When cubic Sb2O3 (#227) (+1% biaxial strain in the (001) plane, other dimensions held) is calculated with r²SCAN+D3(BJ), the CBM effective mass is 0.58 m_e. We ran PBEsol on tetragonal PbTi2SnO6 (#123) (at 3 GPa) and found that its hole effective mass m_h* harmonically averaged over directions is 0.378 m_e. We ran optB88-vdW on hexagonal W2VN3 (#174) (remark: doubtful) and found that its net spin moment is 0.10 μB/atom. When Co3SeSi2S (R3m) is calculated with PET-OMat-S (machine-learned potential), the elastic stiffness constant C44 is 88.20 GPa. When orthorhombic Zr3TaTi4Si8 (#25) is calculated with PBEsol (remark: doubtful: it includes the strain energy of another functional's geometry), the ΔE_f is -0.56 eV atom⁻¹. When hexagonal Er4Fe5Co3 (#187) is calculated with PBE, the a-axis lattice constant is 5.130 Å and the cell length c is 8.187 Å. We ran PBE on WC-type VN (#187) (remark: doubtful) and found that its electronic density of states near the Fermi level (within about 0.2 eV) is 0.157 states/eV per atom. When RhAgCu4 (Cm) is calculated with PBEsol, the ΔE_f is 0.13 eV atom⁻¹. We ran r2SCAN on tetragonal BaSrHf2O6 (#123) (+3% biaxial strain in the (001) plane) and found that its average volume per atom is 14.8 Å³/atom. When orthorhombic SiGe (#51) is calculated with PET-OMat-S (machine-learned potential), the compression modulus is 72 GPa. When BaPbHf2O6 (P4/mmm) is calculated with revPBE (remark: doubtful: it includes the strain energy of another functional's geometry), the ΔE_f is -2.87 eV atom⁻¹. We ran SevenNet-0 (machine-learned potential) on monoclinic Ba2BiSbS6 (#12) (+4.5% uniaxial strain along [100], other dimensions held) and found that its energy difference ΔE with respect to the unstrained lattice is 11.76 meV atom⁻¹ and its σ_uniaxial (tensile > 0) is 2.891 GPa. We ran PET-MAD-S 1.6 (machine-learned potential) on NaAuSe (P4/nmm) and found that its wavenumber of the lowest-lying optical phonon at the Brillouin zone centre (negative if imaginary) is -70.10 1/cm. We ran PBE on Cd2SnGeO6 (R3) (+1.6% biaxial strain in the (0001) plane) and found that its out-of-plane strain ε_⊥ for the (0001) orientation is -1.397 %. When Pt2GeSi (Pmn21) is calculated with PBE (remark: doubtful: it includes the strain energy of another functional's geometry), the ΔE_f is -0.56 eV atom⁻¹. When orthorhombic GaVO4 (#65) is calculated with LAK, the computed direct band gap is 0.819 eV. We ran PET-MAD-S 1.6 (machine-learned potential) on AlPb2PS6 (Fm-3m) and found that its average volume per atom is 20.2 Å³/atom. When beta-BeO is calculated with PBEsol (remark: without LO-TO splitting), the highest optical phonon frequency at Γ is 967 1/cm. As measured, BeO (bromellite, P63mc) has a highest zone-centre phonon of 1097 cm⁻¹ (Raman). We ran PBEsol on orthorhombic ZrO2 (#29) and found that its maximum first-shell bond length around oxygen is 2.250 Å. We ran PBE on W3GeSi5 (Fmm2) (at 8 GPa) and found that its average volume per atom is 13.5 Å³/atom. We ran r2SCAN on trigonal In2TeSe (#156) and found that its CBM effective mass is 0.10 m_e. We ran PBEsol on cubic MoMg (#221) (remark: without LO-TO splitting) and found that its highest optical phonon frequency at Γ is 313 1/cm. When tetragonal La2Ag4MgTl (#123) is calculated with PBE+D3, the electronic density of states near the Fermi level (within about 0.2 eV) is 0.730 states/eV per atom. When trigonal Sn3S5Se (#156) is calculated with PET-OMAD-S+D3(BJ) (machine-learned potential), the Hill shear modulus is 25.13 GPa, the Young's modulus E in the Hill approximation is 63.32 GPa, the elastic stiffness constant C11 is 126.3 GPa, the elastic stiffness constant C12 is 39.67 GPa, the elastic stiffness constant C13 is 23.92 GPa and the elastic stiffness constant C33 is 39.05 GPa.